First-principles data

layered hexagonal AlN co-doped with 16.7 cat% Zn and 16.7 cat% Si, held flat, Al32Zn8Si8N48 SQS supercell, one configuration, coherent with wurtzite (0001) at +3% biaxial strain by PBEsol (remark: not checked against measurements) → ΔE vs. wurtzite film 283.6 meV per formula unit
layered hexagonal (held flat) Al0.75Sc0.25N with O on 6.25% of anion sites and compensating vacancies on 2.08% of cation sites, Al35Sc12N45O3 SQS supercell, one configuration, coherent with wurtzite (0001) at 0% biaxial strain by LDA (remark: not checked against measurements) → ΔE vs. wurtzite film 239.0 meV per formula unit